Simulation summary

Pb adatom on Pt(111)
functional: r2SCAN+rVV10
remark: the program warned about an electronic state
d(ad–Pt), shortest, most stable site: 2.74 Å
perpendicular height over the clean surface's highest atom, in the most favorable site: 2.24 Å
Bader charge in the ground-state adsorption site: 0.78 e
absolute Hirshfeld spin moment of the adatom at its most stable site: 0.00 μB
relative energy of the hcp site with respect to the fcc site: -0.001 eV